Compound & Space group & Case & Functional & Remark & Substitution energy [eV] \\
\hline
monoclinic Ba₂Bi₂O₂Se₃ & C2/m & P atom occupying a Se lattice site (PSe) (6-fold site), 1/9 substitution & MACE-MPA-0 (machine-learned potential) & - & 1.83 \\
ω-Ti & - & Ta substitutional (TaTi) (11-fold site), 1/36 substitution & PET-OMat-S (machine-learned potential) & - & 0.32 \\
monoclinic ZrSnSe₄ (zirconium tin selenide) & P2/m & Sb atom occupying a Sn lattice site (SbSn), biaxial strain: -3%, strain plane: (100) ({0001} in the hexagonal basis), doping level: 1 in 4 & PBE+D3(BJ) & - & 0.39 \\
monoclinic NaSi (sodium silicide) & C2/c & Ge atom occupying a Si lattice site (GeSi) (site 1 of 2), 1/16 substitution & GGA-PBEsol & doubtful & -0.22 \\
trigonal Ga₅Al₃Se₈ (gallium aluminum selenide) & P3m1 & Sn atom occupying an Al lattice site (SnAl) (site 3 of 3), 1/9 substitution & PET-OMat-S (machine-learned potential) & doubtful: it includes the strain energy of another functional's geometry & 1.48 \\
TaNbCo4 & F-43m & Mo substituting for Nb, 1 in 4 & PET-OMat-S (machine-learned potential) & - & 0.50 \\
CoAlO3 & R-3 & Ga substituting for Al, 1 in 8 & optB88-vdW & doubtful: it includes the strain energy of another functional's geometry & 3.37 \\
WVS3Se & P3m1 & As substituting for Se, 1 in 4 & PET-OMat-S (machine-learned potential) & doubtful: it includes the strain energy of another functional's geometry & 1.20 \\
SnGeSiN4 & Imma & Al substituting for Ge, 1 in 4 & PET-OMat-S (machine-learned potential) & - & -1.54 \\
trigonal Au-Cd-Sn compound AuCdSn₂ & P3̄m1 & Pb atom occupying a Cd lattice site (PbCd), 1/9 substitution & PBE+D3(BJ) & doubtful: it includes the strain energy of another functional's geometry & 0.37 \\
monoclinic HfZr₂TiSi₄ (hafnium zirconium titanium silicide) & Pm & Sc atom occupying a Zr lattice site (ScZr) (site 1 of 2), 1/8 substitution & GGA-PBE & - & 0.28 \\
trigonal HfSTe & P3m1 & Bi atom occupying a Te lattice site (BiTe), 1/9 substitution & optB88-vdW & doubtful: it includes the strain energy of another functional's geometry & 1.62 \\